DFT results

According to HSE06, orthorhombic FeBiO<sub>4</sub> (Cmmm, no. 65) (remark: doubtful) has a calculated electronic band gap of 1.1 eV.

At the vdW-DF-cx level, LaAlO3 (Imma) shows a calculated electronic band gap of 3.8 eV. As measured, LaAlO3 (perovskite) has a band gap of 5.6 eV (d-state bandgap).